Calculated properties

Q: What does LDA give for a bilayer of GaSe-type Ga2SSe (Se-Ga-Ga-S from the bottom) on GaSe in AbbA BccB stacking (stacking written from the bottom layer up, anion sites capitalized, lattice mismatch fully accommodated by strain) (remark: not checked against measurements)?
A: The interlayer separation measured between the facing planes of atoms is 3.124 Å, the potential step ΔV (upper minus lower vacuum) is -253.7 mV, the interlayer shear mode of rigid layers is 14.2 cm-1 and the interlayer breathing frequency ωLB in the rigid-layer model is 25.6 cm-1.

Task: estimate the rev-vdW-DF2 result for the reaction IrO(EtCp)* → IrO* + (EtCp)* on Ir(100) (remark: this method missed its lab check; an adsorbate's ring lies on the surface, and has nearly left its metal).
Answer: intrinsic activation energy of the surface step, from the adsorbed reactant 0.43 eV